DFT results

gaseous CrS (name: chromium monosulfide) was studied in CCSD(T)//ωB97X-D3(BJ) (remark: not checked against measurements), where its vertical ionisation energy (VIE) equals 7.62 eV, its adiabatic ionization potential equals 7.60 eV, its vertical electron affinity equals 1.72 eV, its adiabatic electron affinity (EA_a) equals 1.71 eV and its negative-ion vertical detachment energy equals 1.74 eV.
The reaction Si-H + HBr → Si-Br + H2 of one molecule with one Si-H bond in non-crystalline SiCN hydrogenated to 39 at.% H (cell formula Si36N22C28H54) (one typical site, r(Si–H) = 1.49 Å, CN of attacked Si = 2 H + 2 C, CN of leaving H = 1 Si) was studied in r2SCAN+rVV10 (remark: barely checked against measurements; the glass is a bond-switching model; probably about 0.2 eV too low, to judge by coupled cluster on molecules), where its TS energy (relative to the isolated molecule and bare glass) equals 0.98 eV and its transition-state energy above the molecule's lowest state beside the bond equals 1.36 eV.
a bilayer of α-In2Se3-type In2S3 (fourfold side down) in AbBcA CaAbC stacking (site order: bottom to top, uppercase = anion) was studied in optB86b-vdW (remark: not checked against measurements; rough, as the gap is nearly or fully closed; a layer's own planes slip at some shifts, so it may keep its form only by symmetry), where its calculated energy gap equals 0.0 eV.
Within ωB97M-V//PBE0-D3(BJ), the gas-phase reaction SnEt2 → SnHEt + C2H4 (remark: not checked against measurements; the saddle lies below the separated products) is found to have a ΔH^‡(298 K), single step of 86.1 kJ/mol, a ΔG^‡ for one step at 298 K, 1 bar of 89 kJ/mol, a ΔG^‡ for one step at 500 K, 1 bar of 89 kJ/mol and a ΔG^‡ for one step at 700 K, 1 bar of 89 kJ/mol.
Within rev-vdW-DF2//r2SCAN+rVV10, a full inhibitor layer of 1-octanethiol (bound by OctSH → C8H17S* + ½ H2) on clean molybdenum (110) surface (supercell area 1.54 nm², surface density 5.9 molecules per nm²) (remark: r2SCAN+rVV10 missed its lab check on layers' densities and losses) is found to have an average reaction energy per molecule of -2.85 eV and an adsorption reaction energy of the weakest-bound molecule in the layer (negative = exothermic) of -3.18 eV.
The reaction Si2H6(g) → Si2H5* + H* (dissociative adsorption; Si2H5 goes to the Ge atom and H to the Si atom) at neighbouring atoms of two dimers in one row (bare Si and bare Ge) on adsorbate-free Si(001)-(2×1) (cell cross-section 2.36 nm² parallel to the surface) was studied in transition-state theory on rev-vdW-DF2//r2SCAN+rVV10 (remark: r2SCAN+rVV10 missed its lab check on barriers; a state with two lone dangling bonds may have a lower, spin-polarized form), where its base-10 logarithm of the per-site rate (s⁻¹, per free site) of barrier crossing from the gas at 1 Torr and 400 °C equals 2.4, its base-10 logarithm of the per-site rate (s⁻¹, per free site) of barrier crossing from the gas at 1 Torr and 600 °C equals 2.3, its base-10 logarithm of the per-site rate (s⁻¹, per free site) of barrier crossing from the gas at 1 Torr and 800 °C equals 2.3, its base-10 logarithm of the per-site rate (s⁻¹, per free site) of barrier crossing from the gas at 1 Torr and 1000 °C equals 2.3, its log10 k (s⁻¹) for barrier crossing from the adsorbed state, 400 °C equals 9.2 and its log10 k (s⁻¹) for barrier crossing from the adsorbed state, 600 °C equals 9.9.
ZnEt2 adsorbed on Ir(111), with a quarter layer of O in fcc hollows (2×2) (coverage 0.98 per nm², reacted: split into ZnC2H5 (on Ir) and C2H5 (on Ir), 1 Zn-C bond opened) was studied in vdW-DF2 (remark: not checked against measurements), where its energy of reactive adsorption from the gas phase, negative for exothermic adsorption equals -1.70 eV.
the gas-phase dissociation CF3CH2OH⁺ → CF3CH2 + OH⁺ (parent molecule: 2,2,2-trifluoroethanol) was studied in ωB97M-V//ωB97X-D3(BJ) (remark: not checked against measurements), where its ΔE_diss(0 K) equals 6.06 eV.
the gas-phase dissociative ionization e⁻ + Sn(NMe2)3 → Sn(NMe2)2 + NMe2⁺ + 2 e⁻ was studied in PBE0-D3(BJ)//ωB97X-D3(BJ) (remark: not checked against measurements; a ground state's spin is unsure; the ion is taken intact, though it has a lower isomer), where its thermochemical threshold at 0 K equals 9.49 eV.
Within ωB97M-V//ωB97X-D3(BJ), the gas-phase ligand exchange MoCp(CO)2(NO) + AlH3 → MoH(CO)2(NO) + AlH2Cp is found to have an Eckart-barrier tunneling enhancement factor at the highest saddle point at 100 °C of 1, an Eckart-barrier tunneling enhancement factor at the highest saddle point at 200 °C of 1, an Eckart-barrier tunneling enhancement factor at the highest saddle point at 300 °C of 1 and an Eckart-barrier tunneling enhancement factor at the highest saddle point at 400 °C of 1.
Within r2SCAN+rVV10 + transition-state theory with a kT/h prefactor, an N-Si2 dangling bond near the polar GaN/Si3N4 interfaces (2.4 Å into the amorphous Si3N4 from interface 2, the N face, (000-1), of GaN against Si3N4, total charge 0, reaction: N-H + H′2 → N-H′ + HH′) (remark: one path at one site in one model; an end point may not be fully relaxed; more than one step, with one saddle converged; not checked against measurements) is found to have a log10 of the ZPE-corrected reverse rate constant in s⁻¹ at 125 °C of -1.4 and a log10 of the ZPE-corrected reverse rate constant in s⁻¹ at 400 °C of 4.7.
Interstitial N in wurtzite GaN (P63mc) (charge +2, spin 1/2, about C1 symmetry, nucleus: Ga with 4 N at 1.92 to 1.95 Å, 5.38 Å from the atom with the most spin) was studied in r2SCAN on HSE06 geometries, where its ⁶⁹Ga quadrupolar coupling constant C_Q equals -10.1 MHz and its Voronoi spin population of the atom equals 0.003 electrons.
Al(CH3)3* → Al(CH3)2* + CH3* on Al-terminated θ-CuAl2(001) was studied in rev-vdW-DF2, where its breaking Al-C bond distance at the TS equals 2.66 Å, its imaginary frequency of the transition state (magnitude, rigid slab) equals 103 cm^-1, its net Bader charge on the adsorbate in the activated complex equals -0.43 e and its ΔE_ZPE‡ for the forward reaction equals 0.01 eV.
Within harmonic transition-state theory on r2SCAN+rVV10//rev-vdW-DF2, the PtSi(011) surface reaction cyclo[CH2CH2CH2CH2CH2CH2CH2CH]* → cyclo[CH2CH2CH2CH2CH2CH2CHCH]* + H* (silicon termination, unit cell with b < a < c) (remark: the same calculation in rev-vdW-DF2 missed its lab check on barriers) is found to have a lg(k_fwd/s⁻¹) at 200 °C of 1.7, a lg(k_fwd/s⁻¹) at 300 °C of 3.7, a lg(k_fwd/s⁻¹) at 400 °C of 5.1 and a log10 k_b (s⁻¹ per site, unit coverages) at 300 °C of 0.0.
Within r2SCAN+rVV10, polar orthorhombic (space group No. 29) ZrO2 co-substituted with Gd (6.25% of cation sites) and Ge (3.12% of cation sites) plus compensating O-site vacancies (1.56% of O sites) (cell relaxed to zero stress, single Zr29Gd2GeO63 SQS, all units switched together via the tetragonal structure) (remark: 4f levels left out) is found to have a cell volume per cation at the saddle point of 34.28 Å³ and a calculated energy gap (at the transition state) of 4.1 eV.
Within optB88-vdW//r2SCAN+rVV10, the reaction C5HF6O2* + H2 → Hhfac + H* at a full inhibitor layer of hexafluoroacetylacetone (enol) (bound by Hhfac + NH2* → C5HO2F6* + NH3; 1.7 per nm²) on a-Si3N4 with an areal density of 4.3 per nm² for NH2 and 4.3 per nm² for NH (cell footprint 1.16 nm²) (remark: r2SCAN+rVV10 missed its lab check on layers' densities and losses; its edge-sharing tetrahedra may be unusually reactive; one patch of a glass that a learned potential made; the slab has a lower form) is found to have an activation energy E_a referenced to the adsorbed state of 2.02 eV, a ΔE_TS (vs. separated reactants) of 1.93 eV, an adsorbed-product state energy with respect to the isolated reactants of 0.53 eV, a reaction energy between isolated reactants and isolated products of 1.41 eV and an E_des of the gaseous product of 0.88 eV.
Within rev-vdW-DF2//r2SCAN+rVV10, the removal of one surface atom as CoF3(g) on initially bare CoSi2(111), ending in a Si-Co-Si trilayer, after adsorbing 8.2 F per nm² (1.10 nm² cell) (remark: not checked against measurements; an upper bound) is found to have an energy cost of removal at the easiest site found, with any ligands abstracted from the surface of 9.15 eV.
Within DFT-r2SCAN, Sc_Al at the Σ11 (113)[1-10] symmetric tilt boundary in L1_2-ordered Al3Sc (substituting on the most compressed Al site, one antisite atom per 1.11 nm²) (remark: not checked against measurements) is found to have a solute segregation energy, referenced to a substitutional site in bulk Al3Sc (negative values favour segregation) of 0.07 eV.
Within rev-vdW-DF2, Ru(CO)_ads on ruthenium (0001) is found to have a nearest-neighbor distance from adsorbate Ru to surface Ru of 2.39 Å, a shortest C–Ru bond length between adsorbate and surface of 1.99 Å, a Ru-C bond length of the adsorbed species of 2.03 Å and a C-O bond length of the adsorbed species of 1.19 Å.
an isolated pair of neutral Ne and Zr atoms (lowest electronic state found, spin-unrestricted) was studied in scalar-relativistic r2SCAN, where its difference between the numbers of majority- and minority-spin electrons at 2 Å equals 4, its difference between the numbers of majority- and minority-spin electrons at 2.2 Å equals 4, its difference between the numbers of majority- and minority-spin electrons at 2.4 Å equals 4, its difference between the numbers of majority- and minority-spin electrons at 2.6 Å equals 4 and its difference between the numbers of majority- and minority-spin electrons at 2.8 Å equals 4.
The band of the O-H stretch of OH bonded to Hf (the 2nd highest in wavenumber of 3 such; one mode per cell) at the reacting site before the step Hf-O-H* + SiCl4 → Hf-O-SiCl3* + HCl (earlier: HfCl4 binds at O-H and loses Cl as HCl, then H2O replaces the grafted group's Cl with OH, releasing HCl (three times)) on α-cristobalite SiO2(101) with 4.9 single silanols per nm² (1.6 nm² cell) was studied in DFT-PBEsol (remark: not checked against measurements), where its absolute IR intensity A per cell (E-field perpendicular to the surface) equals 0.8 km/mol.
*MoF5 + *SiI3 → *MoF4 + *SiFI3 on Si-terminated tetragonal-phase MoSi2(112) was studied in harmonic transition-state theory on r2SCAN+rVV10//rev-vdW-DF2 (remark: the same calculation in rev-vdW-DF2 missed its lab check on barriers; an adsorbate has partly split; only an estimate, as no saddle converged), where its log10 k_b (s⁻¹ per site, unit coverages) at 300 °C equals -20.1.
Within RPBE on rescaled r2SCAN geometries, a substrate-free layer, 1.9 nm thick, parallel to the (110) plane of cubic ruthenium aluminide (Pm-3m, #221) (9-atomic-layer slab, ordered N adsorption on the top side at a coverage of 7.9 × 10¹⁴ atoms/cm², conduction along [001] at 300 K) (remark: not checked against measurements) is found to have a ballistic conductance per unit width G/W of 25.4 G₀/nm, a Sharvin conductance per unit cross section G_Sh/A of 1.02 ×10¹⁵ S/m², a bulk-normalized ballistic conductance per area of 0.825 and a ratio of electrical conductivity to that of the bulk for a common constant relaxation time of 0.550.
Within ωB97M-V/C-PCM//B3LYP-D4, the aqueous cleavage of the Si-N bond of SiF3-N(SiH3)2 (a cluster model of silicon nitride) by water (helped by HF) (3 further explicit waters, etchant at 1 mol/L, associative path) (remark: this method missed its lab check; a structure keeps a stray imaginary mode; ωB97M-V's Si-N barriers are far below those from measured etch rates) is found to have a ΔG‡ at 25 °C (maximum rise in G from the reactants or any prior minimum) of 69.9 kJ/mol and a common logarithm of the transition-state theory (TST) rate per bond per second in 1 molar etchant at 25 °C of 0.5.
Be-substituted ZnO in the rocksalt structure (Be cation-site fraction 4.17%) (fully relaxed, single Zn46Be2O48 SQS) was studied in HSE06 on r2SCAN+rVV10 geometries (remark: this method missed its lab check), where its calculated energy gap (counting any defect levels) equals 2.9 eV.
Within ωB97M-V/C-PCM//B3LYP-D4, aqueous Sn-O scission with the HF/H3O⁺ pair as the etchant (Sn(OH)2F-OSn(OH)3 cluster for SnO2) (explicit solvation by 3 extra waters, 1 molar etchant in preassociated form, bond from metal to entering group formed first) (remark: this method missed its lab check; includes the metal's uptake of water; the metal may hold too few waters; forms with a further bridge, which can be much lower, were left out) is found to have a Gibbs free energy of association of the separated reactants into the reactant complex at 25 °C of -108.2 kJ/mol, a relative free energy ΔG of IM1 at 25 °C (bond still intact, new ligand other than water at the metal centre, separated reactants taken as zero) of -177.3 kJ/mol, a Gibbs energy of the 2nd intermediate with respect to the infinitely separated reactants at 25 °C (bond retained, new group other than water coordinated to the metal) of -102.1 kJ/mol, a Gibbs free energy of TS3 (Sn-O bond cleavage) relative to the separated reactants at 25 °C of -99.2 kJ/mol and a ΔG(separated reactants → product complex) at 25 °C of -154.8 kJ/mol.
an extra Mo atom in fluorosilicate glass (SiOF) with 7% F (charge +2, Fermi level at mid-gap, mean over cells' lowest sites) was studied in DD-PBE0 on r2SCAN geometries (remark: not checked against measurements; the glass is a bond-switching model), where its incorporation energy relative to an isolated Mo atom equals -1.52 eV.
the aqueous cleavage of the Ge-Ge bond of GeH3-GeH3 (a cluster model of germanium) by OH⁻ (3 further explicit waters, etchant at 1 mol/L, direct path with no adduct) was studied in PBE0-D3(BJ)/SMD//B3LYP-D4 (remark: this method missed its lab check), where its Gibbs free energy of association of the separated reactants into the reactant complex at 25 °C equals 31.7 kJ/mol, its G(TS1) − G(separated reactants) for Ge–O formation, Ge–Ge cleavage and H transfer at 25 °C equals 94.1 kJ/mol, its G_rel of the intermediate after bond scission and attachment of a new group to the center (25 °C, reference: separated reactants) equals 82.9 kJ/mol, its Gibbs free energy of the second transition state (H transfer) relative to the separated reactants at 25 °C equals 101.4 kJ/mol and its ΔG(separated reactants → product complex) at 25 °C equals 43.4 kJ/mol.
Within DFT-r2SCAN, N substituting for C in 3C-silicon carbide (lowest-energy configuration for each charge state) (remark: not checked against measurements) is found to have a principal value of the isotropic elastic dipole tensor, P, for q = +1 and E_F = E_VBM (positive = expansive) of -3.8 eV.
An O atom (neighbours Ga at 1.83 Å (which has 4 O), Ga at 1.87 Å (4 O), Ga at 1.92 Å (5 O)) in Ga2O3 in the amorphous state (melt-quench model no. 2, without defects, 1 eV smearing, energy calibration from the experimental ZnO peak position) was studied in r2SCAN with half a core hole (remark: not checked against measurements; a learned potential made the glass), where its O K-edge XAS peak cross-section (1st of 3 peaks) equals 1.00 Mb, its O K-edge XAS intensity at the top of peak 2 of 3 (as a cross section) equals 1.05 Mb and its σ_peak (O K-edge XAS, peak 3 of 3) equals 0.94 Mb.
Within B2GP-PLYP-D3(BJ)//ωB97X-D3(BJ), the Li⁺ + I + 2e⁻ channel of gas-phase LiI electron ionization (remark: not checked against measurements) is found to have a thermochemical threshold at 0 K of 8.91 eV.
Within scalar-relativistic PBE0, the vanadium–copper neutral-atom pair in isolation (lowest-energy electronic solution found, vs. two non-interacting atoms) (remark: not checked against measurements) is found to have an interaction potential at an internuclear distance of 0.2 Å of 12061.6 eV, an interaction potential at an internuclear distance of 0.25 Å of 7312.1 eV, an interaction potential at an internuclear distance of 0.3 Å of 4708.6 eV, an interaction potential at an internuclear distance of 0.35 Å of 3203.3 eV, an interaction potential at an internuclear distance of 0.4 Å of 2279.6 eV and an interaction potential at an internuclear distance of 0.45 Å of 1614.9 eV.